Calculated properties

HSEsol gives the (11-20) face of YScAsTe (space group No. 160) (8.0 Å slab) (remark: doubtful: it includes the strain energy of another functional's geometry) a surface energy of 1.14 J/m².
MACE-MPA-0 (machine-learned potential) predicts that the (001) face of Ba-Pd-Zn compound BaPdZn2 (space group No. 63) (11.3 Å slab) has a surface energy of 0.68 J/m².
DFT (r2SCAN) predicts that the (11-20) face of lutetium scandium oxide (LuScO3) (space group No. 194) (7.0 Å slab) has a surface energy of 1.45 J/m².
MACE-MPA-0 (machine-learned potential) predicts that the (10-10) face of Mg-Sc-Ga compound MgScGa (space group No. 194) (12.3 Å slab) has a surface energy of 1.38 J/m².